Crystal, Space group, System, Theory, Remark, Result
underdense amorphous InGaZnO4 of density 4.75 g/cm³, -, "O atom (bonded to 1 In, 1 Ga and 1 Zn; 3.59 Å from the defect) at interstitial H (charge -1; as H on metal; nearest metals In at 1.9 Å, In at 2.1 Å, In at 2.8 Å, In at 2.8 Å and Zn at 2.9 Å)", r2SCAN, "not checked against measurements; a learned potential made the glass; the structure isn't a minimum in HSE06; usually not the lowest form at this charge; without the cell's charged background, about 0.2 eV higher per unit of positive charge; with the core hole its sign may differ", initial-state O 1s binding-energy shift (relative to its element's mean in the defect-free film) -0.04 eV; initial-state O 1s binding-energy shift (relative to the same atom without the defect) -0.32 eV
clean Pt(111) surface, -, "reaction HfCpCl3 → HfCl3* + C5H5* (HfCpCl3 = trichloro(cyclopentadienyl)hafnium), 1.07 nm² cell", optB88-vdW//r2SCAN+rVV10, r2SCAN+rVV10 missed its lab check on barriers; a lower path may exist; its electronic state is in doubt; the saddle covers only part of the step, activation barrier (from the adsorbed state) 0.69 eV; transition-state energy (relative to the separated reactants) -0.83 eV
H2S adsorption on clean Ia-3 In2O3(111), -, "coverage 0.56 per nm², reacted: split into SH (on In) and H (on O), 1 S-H bond opened", rev-vdW-DF2//r2SCAN+rVV10, not checked against measurements; other products may be lower, reactive adsorption energy from the gas (negative if exothermic) -2.04 eV
a-InGaO (In:Ga = 3:1), -, "In atom (bonded to 6 O; 2.51 Å from the defect) at interstitial H (charge +1; as a hydroxyl; nearest metals In at 2.5 Å, In at 2.7 Å, In at 2.7 Å, In at 2.9 Å and In at 3.2 Å)", HSE06 on r2SCAN geometries, "such values missed their lab check, which had only other elements; a learned potential made the glass", quadrupole coupling C_Q of ¹¹⁵In 155 MHz
[Fe(NH2OH)2(H2O)4]³⁺(aq), -, "octahedral, sextet, ligand bound by 2 O on N, protonated at amine N ×2; ligand, in any protonation state: hydroxylamine", ωB97M-V/SMD//B3LYP-D4 with no outer waters, -, HOMO energy -11.239 eV; LUMO energy (may be a diffuse state) -1.767 eV; continuum solvation energy -1799.4 kJ/mol; dipole moment (about the center of mass) 6.10 D
Co(tmeda) adsorbed on Co(0001), -, tmeda: tetramethylethylenediamine, rev-vdW-DF2, -, shortest bond from adsorbate Co to surface Co 2.28 Å; longest Co-N bond length within the adsorbate 2.21 Å; C-N bond length within the adsorbate 1.48 Å; C-C bond length within the adsorbate 1.51 Å
tungsten at the coincidence-lattice interface of iridium (111) with the oxygen-terminated (0001) face of α-quartz SiO2, -, "one solute atom per 0.83 nm², matched at 13:4 surface cells, rotated by 13.9°, SiO2 strained by -0.4% and -0.4%", RPBE, "not checked against measurements; an idealized interface, with no sites tried inside the SiO2; the partner has distorted", segregation energy from a substitutional site in bulk Ir (negative if bound) (most stable site) -1.31 eV
clean TiN(100), -, "reaction InMe3 → InMe2* + Me* (InMe3 = trimethylindium), 1.16 nm² cell", rev-vdW-DF2//r2SCAN+rVV10, r2SCAN+rVV10 missed its lab check on barriers; a structure isn't fully relaxed, activation barrier (from the adsorbed state) 0.64 eV; transition-state energy (relative to the separated reactants) -0.50 eV
α-Al2O3, R-3c, "interstitial Fe, charge +3, spin 1/2, about Ci symmetry, nucleus: O with 1 Fe at 1.89 Å and 4 Al at 1.90 to 2.14 Å, 1.89 Å from the atom with the most spin, mean of 2 alike", HSE06, "the sign means little, as η is near 1", quadrupole coupling eQVzz/h of ¹⁷O -3.07 MHz; field-gradient asymmetry η 0.92
Ir(111) clean surface, -, "reaction Cl* + H* → HCl (ligand's removal by adsorbed hydrogen; following HCl → Cl* + H*), 1.02 nm² cell", transition-state theory on RPBE//r2SCAN+rVV10, not checked against measurements; the products lie above the transition state, log10 of the rate constant of crossing the barrier in s⁻¹ (100 °C) 1.9; log10 of the rate constant of crossing the barrier in s⁻¹ (200 °C) 4.4; log10 of the rate constant of crossing the barrier in s⁻¹ (300 °C) 6.0; log10 of the rate constant of crossing the barrier in s⁻¹ (400 °C) 7.1
gas-phase reaction Mg(NEt2)2 → MgH(NEt2) + EtN=CHMe, -, -, r2SCAN-D4//PBE0-D3(BJ), not checked against measurements; the saddle lies below the separated products, activation enthalpy at 298 K (one step) 110.4 kJ/mol
Mg_4 cluster on Si(111):H with each top-layer Si atom bonded to one H, -, unreacted with the surface, r2SCAN+rVV10, "this method missed its lab check; a larger cell may hold a lower, longer shape; rests on an intact structure that is metastable against reacting with the surface", energy of the heaped or upright form less the flat-lying form -0.42 eV
wurtzite AlN co-doped with Zn (25% of cation sites) and Ta (12.5% of cation sites), -, "stress-free, one quasi-random Al30Zn12Ta6N48 cell, single domain", LDA, the same calculation in r2SCAN+rVV10 missed its lab check, "piezoelectric constant d33 10.7 pm/V; piezoelectric constant d31 -4.0 pm/V; piezoelectric constant d15 -3.5 pm/V; piezoelectric constant d33,f of a clamped film (along c) 7.23 pm/V"
gas-phase dissociative electron attachment e⁻ + WO2(NMe2) → WO2⁻ + NMe2, -, -, CCSD(T)//ωB97X-D3(BJ), not checked against measurements; spin-contaminated, thermochemical threshold energy at 0 K 2.23 eV
MoF5(ads) → MoF4(ads) + F(ads) on Si-terminated Mo3Si(110), -, -, rev-vdW-DF2, this method missed its lab check; further bonds break past the saddle, activation barrier from the adsorbed reactant 0.21 eV; energy of the transition state relative to the gas-phase reactant -2.69 eV
anatase cell of 8 TiO2 units with 1 Pb and 2 Ta occupying Ti positions, -, "lowest arrangement found, stress-free, space group P2, the ideal anatase cell's axes a ≤ b, single domain at 0 K and fixed strain", r2SCAN+rVV10 with PBEsol's Born charges and ε∞, this method missed its lab check; functionals disagree on how polar it is, "permittivity between fields of ±1 MV/cm (along b) 39.4; polarization induced by 1 MV/cm (along b, in the stiffer sense) 3.31 μC/cm²; energy density stored at 1 MV/cm (along b, in the stiffer sense) 1.64 J/cm³; polarization induced by 1 MV/cm (along b, in the softer sense) 3.49 μC/cm²; energy density stored at 1 MV/cm (along b, in the softer sense) 1.76 J/cm³"
GaN (P63mc) at a doping level of 1.2×10²¹ cm⁻³ (2.78% substitution of Ga by Zn), -, "periodic array of neutral dopants, at the undoped r2SCAN lattice, site symmetry 3m", r2SCAN, not checked against measurements; the moment in the relaxation may come from a coarse k-mesh, magnetic moment per dopant 0.22 μB
O-site N in amorphous In-Zn mixed oxide ([In]:[Zn] = 2:1), -, "at an O site originally bonded to Zn at 1.87 Å, In at 2.04 Å, Zn at 2.05 Å, Fermi level at the conduction band minimum, against ½N2 and ½O2", HISS, "a learned potential made the glass; not checked against measurements, and a related check on crystals missed; a single hole may be bound too weakly; one site in one model", formation energy (charge 0) 4.54 eV
wurtzite AlN, "P6_3mc, #186", "complex of hydrogen at an interstitial site and interstitial nitrogen, charge 0, C1 symmetry", r2SCAN, -, bond length H-N (at the defect) 1.023 Å; distance H···N (to the nearest acceptor that the defect's H faces) 2.136 Å; net spin moment 0 μB
gaseous AlMe3(NH3), -, name: amminetrimethylaluminium, binary-encounter-Bethe (BEB) theory on Hartree-Fock orbitals with an ωB97M-V threshold, not checked against measurements, peak total electron-impact ionization cross section 16.0 Å²; electron energy at the peak of the ionization cross section 68 eV
polar Pca2_1 Hf0.5Zr0.5O2(001) slab between the Hf faces of two HfN(111) electrodes shorted together, -, "8 cation planes thick, ordered alloy, rock-salt HfN strained to fit the film, abrupt single-domain model, polarization counted from cubic fluorite, at the interface that the polarization points toward", r2SCAN+rVV10, not checked against measurements; the electrode is strained by up to 5.3%; the film became distorted at an interface; the film reconstructed here, areal density of contacts from the film's Zr to the electrode's Hf 15.1 per nm²; shortest length of contacts from the film's Zr to the electrode's Hf 3.03 Å; mean length of contacts from the film's Zr to the electrode's Hf 3.55 Å
"NH2- and NH-covered beta-phase Si3N4(0001) (6.0 and 6.0 per nm², respectively)", -, "N atom (in C6H18N3Sn; bonded to 2 C and Sn; accepting an H bond from N; one of 3 alike) of the adsorbed product of the step N-H* + Sn(NMe2)4 → N-Sn(NMe2)3* + HNMe2, coverage 0.67 per nm²", r2SCAN ΔSCF on r2SCAN+rVV10 geometries, not checked against measurements; the product may have lower forms, core-level N 1s binding-energy shift (relative to N bonded to 2 C and Sn in gaseous Sn(NMe2)4) -0.98 eV; initial-state part of the N 1s shift (relative to N bonded to 2 C and Sn in gaseous Sn(NMe2)4) -0.15 eV; final-state (screening) part of the N 1s shift (relative to N bonded to 2 C and Sn in gaseous Sn(NMe2)4) -0.83 eV
vapor-phase conversion of RhF6 and Al(CH3)3 into Rh(CH3)F5 and Al(CH3)2F by exchange of ligands, -, -, ωB97M-V//ωB97X-D3(BJ), "not checked against measurements; a species has a lower, rearranged form; a species is a high-lying quartet, not what would really form", reaction enthalpy at 298 K -291.1 kJ/mol; Gibbs energy of reaction at 100 °C and 1 bar -306.8 kJ/mol; Gibbs energy of reaction at 200 °C and 1 bar -311.1 kJ/mol; Gibbs energy of reaction at 300 °C and 1 bar -315.5 kJ/mol; Gibbs energy of reaction at 400 °C and 1 bar -319.9 kJ/mol
"one Na atom on free-standing pristine monolayer 1H-MoS2, at 6% biaxial tension", -, where it lands, r2SCAN+rVV10, this method missed its lab check, distance from the sheet's mid-plane 3.47 Å